At the ωB97M-V/SMD//B3LYP-D4 level, the aqueous cleavage of the Si-C bond of Si(OH)3-CH2Cl (a cluster model of a low-k film, as made or after a plasma) by acid hydrolysis with H3O⁺ (reactants plus 3 explicit H2O, etchant conc. 1 M, direct non-adduct route) (remark: this method missed its lab check; probably too high, as the hydronium must stay beside the bond) shows an electronic energy of the entrance-channel complex relative to the separated-reactant asymptote of -39.8 kJ/mol, an electronic energy of the transition state relative to the separated reactants (Si-O forms, Si-C breaks and 2 H transfers) of 131.1 kJ/mol and an electronic energy of the exit-channel complex relative to the separated-reactant asymptote of -123.3 kJ/mol.
According to ωB97M-V/SMD//B3LYP-D4, the aqueous cleavage of the Si-H bond of SiH-H on an edge of a ten-atom cage cut from silicon and capped with H, as on a (100) face (a cluster model of silicon) by F⁻ (3 further explicit waters, etchant at 1 mol/L, associative path) (remark: this method missed its lab check) has an electronic energy of the entrance-channel complex relative to the separated-reactant asymptote of -25.8 kJ/mol, an Eel(TS1, Si-F formation) − Eel(separated reactants) of -11.6 kJ/mol, a ΔE_elec of the intermediate (adduct) vs. separated reactants of -19.1 kJ/mol, an electronic energy of TS2 (Si–H bond cleavage and H transfer) relative to separated reactants of 56.3 kJ/mol and an electronic energy of the exit-channel complex relative to the separated-reactant asymptote of -65.3 kJ/mol.
According to ωB97M-V/SMD//B3LYP-D4, HF-mediated Si–O cleavage in the SiF₃-OAs(OH)₂ model of arsenic-doped oxide in aqueous solution (explicit solvation by 3 further H2O, 1 mol dm⁻³ etchant, by an associative mechanism) (remark: this method missed its lab check) has an electronic energy of the entrance-channel complex relative to the separated-reactant asymptote of -28.7 kJ/mol, an electronic energy ΔE of transition state 1 (hydrogen transfer and Si–F bond formation) referenced to the free reactants of -21.8 kJ/mol, an electronic energy ΔE of the first intermediate (an adduct) with the separated reactants as zero of -71.9 kJ/mol, a ΔEel(TS2, Si–O formation) vs. separated reactants of -43.8 kJ/mol, an Eel(INT2, adduct) − Eel(separated reactants) of -63.5 kJ/mol and an electronic energy of the third transition state (hydrogen transfer) with respect to the separated reactants of -62.4 kJ/mol.
At the ωB97M-V/SMD//B3LYP-D4 level, the aqueous cleavage of the Sn-O bond of Sn(OH)3-OIn(OH)2(H2O) (a cluster model of an oxide of In, Ga, Zn or Sn, such as IGZO or ITO) by OH⁻ (3 additional explicit water molecules, 1 M etchant, hydrolysis) (remark: this method missed its lab check; includes the metal's uptake of water; the metal may hold too few waters; forms with a further bridge, which can be much lower, were left out) shows an electronic energy of the entrance-channel complex relative to the separated-reactant asymptote of -218.2 kJ/mol, an Eel(TS) − ΣE_el(isolated reactants) for Sn–O cleavage of -172.9 kJ/mol and an electronic energy of the exit-channel complex relative to the separated-reactant asymptote of -179.8 kJ/mol.